Simulation summary

crystal	case	theory	remark	result
*TaNI2 + *H → *TaNI + *HI step over N-terminated ε-phase TaN(10-11)	-	harmonic transition-state theory on r2SCAN+rVV10//rev-vdW-DF2	the same calculation in rev-vdW-DF2 missed its lab check on barriers; only an estimate, as no saddle converged	log10 of the forward reaction rate per site in s⁻¹ at unit coverages and 200 °C -15.6; log10 of the forward reaction rate per site in s⁻¹ at unit coverages and 300 °C -10.7; log10 of the forward reaction rate per site in s⁻¹ at unit coverages and 400 °C -7.2; 300 °C reverse rate constant per site at unit coverages, log10(k/s⁻¹) 11.5
the reaction HN(CH3)2* → N(CH3)2* + H* on Mo(321)	-	harmonic transition-state theory on optB88-vdW//rev-vdW-DF2	the same calculation in rev-vdW-DF2 missed its lab check on barriers	decadic logarithm of the forward rate coefficient in s⁻¹ at 200 °C 7.1; decadic logarithm of the forward rate coefficient in s⁻¹ at 300 °C 8.1; decadic logarithm of the forward rate coefficient in s⁻¹ at 400 °C 8.8; 300 °C reverse rate constant per site at unit coverages, log10(k/s⁻¹) -3.5; log10 of the reaction probability per incident gas molecule at 300 °C 0.0
reaction Ru(C2H5)Cp(CO)2* + O* → Ru(CH3CH)Cp(CO)2* + OH* on Ru(0001) precovered with 7.5 O per nm²	supercell area of 1.59 nm²	harmonic transition-state theory on rev-vdW-DF2	this method missed its lab check on clean surfaces' barriers; an adsorbed state may be short-lived; may be too fast, as any rise to the separated fragments isn't counted	log10 of the forward reaction rate per site in s⁻¹ at unit coverages and 200 °C 2.4; log10 of the forward reaction rate per site in s⁻¹ at unit coverages and 300 °C 4.2; log10 of the forward reaction rate per site in s⁻¹ at unit coverages and 400 °C 5.5
reaction Al(CH3)(Cp)* → Al(Cp)* + CH3* on Al-terminated RuAl(100)	-	harmonic transition-state theory on optB88-vdW//rev-vdW-DF2	the same calculation in rev-vdW-DF2 missed its lab check on barriers; the saddle has no imaginary mode on a rigid slab	decadic logarithm of the forward rate coefficient in s⁻¹ at 200 °C 7.3; decadic logarithm of the forward rate coefficient in s⁻¹ at 300 °C 8.4; decadic logarithm of the forward rate coefficient in s⁻¹ at 400 °C 9.1; 300 °C reverse rate constant per site at unit coverages, log10(k/s⁻¹) 10.0